Calculated properties

Ti4InN (P2_1/m) by hybrid DFT (HSE06) => DOS near E_F (about ±0.4 eV) 0.572 states/eV per atom
Y3NiSn5 (P31m) by HSE12 => DOS near E_F (about ±0.4 eV) 0.433 states/eV per atom
Sn4PbHgSe6 (C2/m) by hybrid DFT (HSE06) => DOS near E_F (about ±0.4 eV) 0.144 states/eV per atom
Hf2TiSSe5 (P3m1), Cl at the S position (Cl_S), site fraction 1/4 by rVV10 => DOS near E_F (about ±0.4 eV) 0.331 states/eV per atom
rhombohedral Bi (R-3m), As on a lattice site (As_Bi), site fraction 1/32 by hybrid DFT (HSE06) (remark: doubtful) => DOS near E_F (about ±0.4 eV) 0.110 states/eV per atom
NbO-type MoN, neutral interstitial B atom (B_i), calculated in a cell of 24 atoms by DFT (PBEsol) => DOS near E_F (about ±0.4 eV) 0.443 states/eV per atom
L12 PtCu3, Lu at the Pt position (Lu_Pt), site fraction 1/8 by DFT (PBEsol) => DOS near E_F (about ±0.4 eV) 0.394 states/eV per atom
Mg2ScPd3 (P4/mmm), neutral Pd-on-Mg antisite (Pd_Mg), calculated in a cell of 24 atoms by r2SCAN+SOC => DOS near E_F (about ±0.4 eV) 0.410 states/eV per atom
MgScCu2 (P4/mmm) by TASK => DOS near E_F (about ±0.4 eV) 0.450 states/eV per atom
GaAlNAs (Pmn2_1), Sn at the Al position (Sn_Al), site fraction 1/8 by mBEEF => DOS near E_F (about ±0.4 eV) 0.118 states/eV per atom
NbRh3 (Pm-3m), Sn substituting for Nb, 11.1% Sn by hybrid DFT (HSE06) => DOS near E_F (about ±0.4 eV) 0.406 states/eV per atom
Zr4N3 (C2/m), neutral H interstitial, 42-atom cell by AM05 => DOS near E_F (about ±0.4 eV) 0.368 states/eV per atom
tetragonal perovskite PbVO3, N at the O position (N_O) (1-fold site), x_N = 16.7% by TPSS => DOS near E_F (about ±0.4 eV) 0.163 states/eV per atom, near-E_F spin polarization 59.85 %, cell spin magnetic moment 1.001 μ_B, maximum site-projected spin moment 0.861 μ_B
Sn2Si6C7Ge (R3m), neutral vacancy on the Sn sublattice (V_Sn) (site 1 of 2), calculated in a cell of 48 atoms by HSEsol => DOS near E_F (about ±0.4 eV) 0.120 states/eV per atom
Mg4IrPtAl2 (P-6m2), Pd at the Pt position (Pd_Pt), site fraction 1/4 by DFT (PBEsol) => DOS near E_F (about ±0.4 eV) 0.449 states/eV per atom
FePt2Ni (P4/mmm) by DFT (r2SCAN) => DOS near E_F (about ±0.4 eV) 0.642 states/eV per atom, near-E_F spin polarization -56.61 %, maximum site-projected spin moment 3.501 μ_B
TiTaNi2Si2 (Amm2), neutral vacancy on the Si sublattice (V_Si) (14-fold site), calculated in a cell of 24 atoms by MS-B86bl => DOS near E_F (about ±0.4 eV) 0.641 states/eV per atom
4Hc-TaSe2 by HSE06+D3(BJ) => DOS near E_F (about ±0.4 eV) 0.548 states/eV per atom
rock-salt InP (Fm-3m), Fe substituting for In, 12.5% Fe by DFT (r2SCAN) => DOS near E_F (about ±0.4 eV) 0.509 states/eV per atom, near-E_F spin polarization -4.04 %, cell spin magnetic moment 3.569 μ_B, maximum site-projected spin moment 3.379 μ_B
6R-TaS2 by rev-vdW-DF2 => DOS near E_F (about ±0.4 eV) 0.525 states/eV per atom
Ti5Al2C3 (R-3m), Ga substituting for Al, 1 in 8 by DFT (r2SCAN) => DOS near E_F (about ±0.4 eV) 0.326 states/eV per atom
Ca3RhGa3Ge2 (P-62m), neutral Ge-on-Ga antisite (Ge_Ga), calculated in a cell of 27 atoms by DFT (r2SCAN) => DOS near E_F (about ±0.4 eV) 0.399 states/eV per atom
Ni2SnAs (Pmmn), In at the Sn position (In_Sn), site fraction 1/8 by hybrid DFT (HSE06) => DOS near E_F (about ±0.4 eV) 0.338 states/eV per atom
YFe2BSi (I4mm), neutral Si-on-B antisite (Si_B), calculated in a cell of 25 atoms by r2SCAN+rVV10 => DOS near E_F (about ±0.4 eV) 0.503 states/eV per atom, near-E_F spin polarization 11.78 %, cell spin magnetic moment 20.43 μ_B, maximum site-projected spin moment 2.201 μ_B
Nb2Au (P4/nmm) by DFT (r2SCAN) => DOS near E_F (about ±0.4 eV) 0.774 states/eV per atom
CaCo3Ga2 (P6/mmm), Ti at the Ca position (Ti_Ca), site fraction 1/6 by DFT (PBEsol) => DOS near E_F (about ±0.4 eV) 1.105 states/eV per atom, near-E_F spin polarization -46.25 %, cell spin magnetic moment 11.55 μ_B, maximum site-projected spin moment 0.999 μ_B
Ge3Bi2Te6 (Cm), Se at the Te position (Se_Te) (site 4 of 6), site fraction 1/18 by rVV10 => DOS near E_F (about ±0.4 eV) 0.232 states/eV per atom
Ca2ZnGa4Al3 (C222), In at the Ga position (In_Ga) (site 2 of 3), site fraction 1/12 by r2SCAN+SOC => DOS near E_F (about ±0.4 eV) 0.208 states/eV per atom
Mo6NiRh (Pm-3) by hybrid DFT (HSE06) => DOS near E_F (about ±0.4 eV) 0.768 states/eV per atom
Ba2TiTaO6 (Fm-3m), neutral vacancy on the Ti sublattice (V_Ti), calculated in a cell of 40 atoms by rev-vdW-DF2 => DOS near E_F (about ±0.4 eV) 0.007 states/eV per atom
Ta6WC7 (C2/m), neutral C vacancy (site 3 of 4), 56-atom cell by HSE03 => DOS near E_F (about ±0.4 eV) 0.300 states/eV per atom
B2 CoGa (Pm-3m), Ge substituting for Co, 1 in 16 by r2SCAN+rVV10 => DOS near E_F (about ±0.4 eV) 0.409 states/eV per atom, near-E_F spin polarization 7.43 %, cell spin magnetic moment 9.473 μ_B, maximum site-projected spin moment 0.894 μ_B